DFT results

r2SCAN gives Ti_Si at a 30° Si-core Shockley partial on the (0001) basal plane of silicon carbide (SiC) in P63mc, hexagonal (4H polytype, Burgers vector 1/3⟨1-100⟩, line along ⟨11-20⟩, glide plane (0001), core structure: glide set, with its core atoms paired along the line, one defect per 12.3 Å of line) a Ti nearest-neighbour distance at the dislocation core (q = 0) of 2.02 Å, a Löwdin atomic charge of Ti at the dislocation core (defect charge state 0) of 1.20 e, a lowest-energy site to core center distance (q = 0) of 2.7 Å and a Voronoi excess volume, before segregation, of its most favourable core site at charge 0 of 4.3 %.